Calculated properties

Q: What does DFT-r2SCAN give for triclinic PbPt2O4 (space group #2)?
A: The per-atom electron population of the occupied Pb(6s) states is 1.8, the band center ε_6s − EF of occupied Pb states is -6.50 eV, the per-atom electron population of the occupied Pb(6p) states is 1.0, the band center ε_6p − EF of occupied Pb states is -3.99 eV, the per-atom electron population of the occupied Pt(5d) states is 8.0 and the band center ε_5d − EF of occupied Pt states is -3.47 eV.

Q: What does r²SCAN+rVV10 give for tetragonal Ba2Ca2BiSbN (space group #107)?
A: The E_f is -1.2 eV atom⁻¹.

Task: estimate the DFT-r2SCAN result for Zr5Zn3 (space group P4/mmm).
Answer: C11 150 GPa, C12 76.8 GPa, C13 93.8 GPa, C33 123 GPa, C44 78.1 GPa and C66 43.1 GPa

Q: What does DFT-r2SCAN give for orthorhombic Ca4NiZn3 (space group #25)?
A: The per-atom electron population of the occupied Ni(3d) states is 9.2, the band center ε_3d − EF of occupied Ni states is -1.41 eV, the per-atom electron population of the occupied Zn(3d) states is 10 and the band center ε_3d − EF of occupied Zn states is -7.37 eV.

Q: What does DFT-HSE06 give for monoclinic Rb3ScPu2S6 (space group #12)?
A: The theoretical band gap is 2.5 eV.

Q: What does DFT-r2SCAN give for tetragonal Cs2NaTiOF5 (space group #107)?
A: The ab-plane hole mass is 2.7 m_0.

Q: What does r²SCAN+rVV10 give for monoclinic Ag2MgCl5 (space group #12)?
A: The per-atom electron population of the occupied Ag(4d) states is 9.7, the band center ε_4d − EF of occupied Ag states is -2.98 eV, the per-atom electron population of the occupied Cl(3p) states is 5.6 and the band center ε_3p − EF of occupied Cl states is -2.77 eV.

Task: estimate the DFT-r2SCAN result for SrLa5Zn4 (space group P4/mmm).
Answer: minimum lanthanum–zinc bond distance d_min 3.18 Å and distance between nearest strontium atoms 3.81 Å

Task: estimate the DFT-r2SCAN result for tetragonal Sr2CaRh4Sb3 (space group #115).
Answer: shear modulus μ 29.8 GPa, Young's modulus 80.6 GPa, transverse contraction ratio 0.35, ρ 7.37 g/cm^3, bulk modulus −V(∂P/∂V) 91.4 GPa and universal anisotropy index (5G_V/GR + KV/KR − 6) 0.17

Q: What does DFT-r2SCAN give for tetragonal Ti4CuGa5 (space group #83)?
A: The ε′(633 nm) is 2.7 and the imaginary dielectric function ε2(633 nm) is 20.

Q: What does DFT-r2SCAN give for monoclinic NaLiAlF5 (space group #15)?
A: The sodium electric field gradient (Vzz) is 1.23 ×10²¹ V/m², the EFG asymmetry parameter η at the Na site is 0.37, the magnitude of CQ(Na) is 3.10 MHz, the highest-frequency Na NQR line is 1.59 MHz, the lithium electric field gradient (Vzz) is 0.054 ×10²¹ V/m² and the EFG asymmetry parameter η at the Li site is 0.33.

Task: estimate the DFT-r2SCAN result for BaSrPd2Al4 (space group Amm2).
Answer: average Bader charge of Ba 1.16 e, average Bader charge of Sr 1.36 e, average Bader charge of Pd -2.93 e and average Bader charge of Al 0.84 e